Simulation summary

Q: What does r²SCAN on HSE06 geometries give for S on N's site next to a vacancy of N in wurtzite GaN [P63mc] (charge +1, spin 1/2, about C1 symmetry, nucleus: Ga with 3 N at 1.93 to 1.98 Å, 3.09 Å from the atom with the most spin)?
A: The ⁶⁹Ga quadrupolar coupling constant CQ is 32.1 MHz and the spin-up minus spin-down electron count in the atom's Voronoi cell is 0.163 electrons.